Simulation summary

At the HSE06+D3(BJ) level, a substitutional P impurity at the Te site (P$_\text{Te}$) (site 1 of 2) in Zr$_3$SSe$_3$Te$_2$ [P3m1] (1 of 8 replaced) shows a DOS near E$_F$ (about ±0.4 eV) of 0.131 states/eV per atom.
At the r2SCAN level, a 2D slab of diphosphorus trisulfide [Pmn2$_1$] (1L nanosheet) shows an ionization potential of 6.36 eV.